{"compound": "polar orthorhombic (Pca21) ZrO2 with Mg on 3.12% of the cation sites and compensating vacancies on 1.56% of the O sites", "system": "stress-free, one quasi-random Zr31MgO63 cell", "method": "r2SCAN+rVV10", "V per cation [Å^3]": 33.89, "average anion off-centring along the polar direction, relative to the fluorite sites [Å]": 0.273}
{"compound": "rock salt Al0.75Sc0.25N with Ca on 12.5% of the cation sites and compensating vacancies on 4.17% of the N sites", "system": "stress-free, one quasi-random Al30Sc12Ca6N46 cell", "method": "r2SCAN+rVV10", "V per cation [Å^3]": 19.66}
{"compound": "Sc-doped zinc-blende GaN (16.7% of cations replaced)", "system": "fully relaxed, single Ga40Sc8N48 SQS", "method": "r2SCAN+rVV10", "V per cation [Å^3]": 23.58}
{"compound": "t-phase ZrO2 (P42/nmc) with 6.25% Ba (cation-site basis) and 3.12% compensating O vacancies (O-site basis)", "system": "Zr30Ba2O62 SQS supercell, one configuration, matched to the polar phase's (111) plane at -2% biaxial strain, own lowest-energy orientation", "method": "r2SCAN+rVV10", "remark": "the tetragonal cell is distorted, and is tetragonal only on average", "V per cation [Å^3]": 34.07, "average in-plane normal stress, (σ1 + σ2)/2, tension positive [GPa]": -4.4}
{"compound": "Mg-doped zinc-blende ZnO (50% of cations replaced)", "system": "fully relaxed, single Zn24Mg24O48 SQS", "method": "r2SCAN+rVV10", "V per cation [Å^3]": 23.45}
{"compound": "polar Pca2₁ Hf0.5Zr0.5O2 containing Y on 6.25% of cation sites together with compensating O-site vacancies on 1.56% of O sites", "system": "zero stress, single Hf15Zr15Y2O63 SQS, homogeneous polarization switching via the tetragonal phase", "method": "r2SCAN+rVV10", "cell volume per cation at the saddle point [Å^3]": 33.81, "computed bandgap energy (at the transition state) [eV]": 4.19}
{"compound": "polar orthorhombic (Pca21) Hf0.5Zr0.5O2 with Ga on 3.12% of the cation sites and Ta on 3.12% of the cation sites", "system": "stress-free, one quasi-random Hf15Zr15GaTaO64 cell, lowest unconstrained path found for polarization reversal in 32 formula units", "method": "r2SCAN+rVV10", "cell volume per cation at the saddle point [Å^3]": 33.36, "computed bandgap energy (at the transition state) [eV]": 4.47}
{"compound": "polar orthorhombic (Pca21) HfO2", "system": "clamped to the polar phase's (011) plane at +3% biaxial strain, in its own lowest orientation", "method": "r2SCAN+rVV10", "V per cation [Å^3]": 34.36, "average in-plane normal stress, (σ1 + σ2)/2, tension positive [GPa]": 9.9}